According to one-shot HSE06 on r²SCAN+rVV10 orbitals and geometries, a freestanding rutile-type SnO2 (P42/mnm) nanosheet with (110) faces and a thickness of 4 cation layers (2×1 lateral supercell (A = 43 Å²), top and bottom surfaces each carrying 2 NH3) (remark: not checked against measurements) has a γ_surf (mean of both faces, relative to the crystal and free NH3 at 0 K) of 0.09 J/m², a relative energy (bulk P42/mnm rutile plus free NH3 at 0 K taken as zero) of 28.7 meV per cation and a [E(slab + n NH3) − E(bare slab) − n E(NH3)]/n of -1.515 eV. At the RPBE//rev-vdW-DF2 level, the reaction TaCpN* → Ta(Cp)* + N* on N-terminated ε-TaN(10-11) (remark: this method puts whole depositions too far uphill) shows a ΔE_rxn (species adsorbed separately) of 0.54 eV. According to r²SCAN+rVV10, one H2 molecule in amorphous-phase GeSe (at one cell's bottleneck, in a ring of 9 Ge and 4 Se atoms, centred 1.87 Å from the nearest atom of the undisturbed glass, closest contact H to Se 2.27 Å, at the transition state) (remark: a learned potential made the glass) has a Bader charge q_mol of the molecule of -0.07 e, a bond distance within the molecule of 0.758 Å, a maximum displacement d_max of any glass atom of 0.80 Å and a glass-network distortion energy ΔE_dist of 0.33 eV. According to r²SCAN+rVV10, the band of the symmetric C-H stretch of CH3 bonded to N (one mode per cell) at the reacting site after the step SiMe3(NMe2) → SiMe3* + NMe2* on clean β-Si3N4(0001) surface (lateral cell size 1.5 nm²) (remark: such values missed their lab check in r2SCAN+rVV10; the product may have lower forms) has a harmonic frequency ω of 2976 cm-1, an anharmonic wavenumber ν̃_anh (Morse approximation) of 2841 cm-1 and a harmonic wavenumber ν̃ of the deuterated analogue (D instead of H) of 2141 cm-1. At the optB88-vdW//rev-vdW-DF2 level, the reaction N2* → 2 N* on Al-terminated D023-ZrAl3(110) (remark: not checked against measurements) shows a ΔE_rxn (species adsorbed separately) of -2.22 eV. According to RPBE, zinc oxide [P6_3mc, no. 186] (hexagonal wurtzite, stretched by the same strain along both axes in (10-10), thickness unconstrained) (remark: not checked against measurements; in r2SCAN an instability sets in before the peak) has an ideal biaxial strength (first maximum of the true stress) of 16.2 GPa and an in-plane equibiaxial strain ΔL/L_0 at the stress peak of 12 %. According to rev-vdW-DF2 on r²SCAN+rVV10 geometries, the reaction Si-O + NH3 → Si-NH2 + H-O of one molecule with one Si-O bond in borosilicate glass with four B to 15 Si (modelled as Si30B8O72) (at one 1.63 Å bond picked for a low transition state and for a low product, with the attacked Si bonded to 4 O, and the leaving O to 1 B and 1 Si at an angle of 137° to the bond) (remark: barely checked against measurements; the glass is a bond-switching model; probably about 0.2 eV too low, to judge by coupled cluster on molecules) has an E(TS) − E(free molecule) − E(empty glass) of 0.35 eV and an activation energy relative to the molecule's lowest-energy state next to the bond of 0.55 eV. According to r²SCAN molecular dynamics, the recoil ejection of ZnCl2 from the surface of HCl-modified (6.9 nm⁻²) reconstructed a-InGaZnO4 surface with OH (1.16 nm² cell, 0 K, initial velocity along the outward normal given to the whole ZnCl2 unit, which is anchored by 2 Zn-Cl bonds and whose Zn sits 2.13 Å below the top atom) (remark: not checked against measurements; a learned potential made the glass) has an estimated residual outward kinetic energy of ZnCl2 after escape, for a recoil energy of 4.738 eV of 2.01 eV. At the B3LYP-D4/C-PCM level, the intermediate in the aqueous oxidation of the Si-Ge bond of Si(GeH3)3-GeH3 (a cluster model of SiGe) by H2O2 with F⁻ (3 further explicit waters, etchant at 1 mol/L, its parts already together, multistep oxidation; at this point: adduct) shows a Si(central)–Ge(leaving) bond length of 2.575 Å, a d(Si–O) of the new bond of 1.925 Å and an entering group–reaction centre–leaving group bond angle of 175 °. According to vdW-DF2, MoCl5 adsorbed on bare Al(111) (coverage 0.91 per nm², intact) (remark: the slab relaxes otherwise than in r2SCAN+rVV10) has a shortest Cl-Al bond length between adsorbate and surface of 2.29 Å. According to transition-state theory on HSE06-D3(BJ)//r²SCAN+rVV10, the reaction SiH2Cl2(g) → SiH2Cl* + Cl* (dissociative adsorption; SiH2Cl goes to the Ge atom and Cl to the B atom) at the two atoms of one dimer (bare Ge and bare B) on otherwise H-saturated Ge(001)(2×1) (2.56 nm² slab cell) (remark: r2SCAN+rVV10 missed its lab check on barriers) has a base-10 logarithm of the per-site rate (s⁻¹, per free site) of barrier crossing from the gas at 1 Torr and 300 °C of 1.5, a base-10 logarithm of the per-site rate (s⁻¹, per free site) of barrier crossing from the gas at 1 Torr and 400 °C of 1.5, a base-10 logarithm of the per-site rate (s⁻¹, per free site) of barrier crossing from the gas at 1 Torr and 500 °C of 1.5, a log10 of the rate constant in s⁻¹ from the adsorbed state at 300 °C of 7.9, a log10 of the rate constant in s⁻¹ from the adsorbed state at 400 °C of 8.4 and a log10 of the rate constant in s⁻¹ from the adsorbed state at 500 °C of 8.9. At the RPBE on rescaled r²SCAN geometries level, a free-standing 1.43 nm thick (11-20) film of Cu2Al3 [P-3m1, no. 164] (7-atomic-layer film with current flowing along [1-100] at 300 K) (remark: not checked against measurements) shows a ballistic Landauer conductance per unit width at μ − E_F = -0.2 eV of 10.8 G₀/nm, a ballistic Landauer conductance per unit width at μ − E_F = -0.1 eV of 10.0 G₀/nm, a ballistic Landauer conductance per unit width at μ − E_F = +0.1 eV of 9.76 G₀/nm and a ballistic Landauer conductance per unit width at μ − E_F = +0.2 eV of 10.6 G₀/nm.